DFT results

WF6 adsorbed on amorphous SiO2 with 4.1 F per nm², coverage 0.69 per nm², intact; rev-vdW-DF2//r2SCAN+rVV10 (remark: not checked against measurements; one small patch, and a learned potential made the glass; the surface is metastable, as it has a lower form); E_ads (negative for stable adsorption): -0.39 eV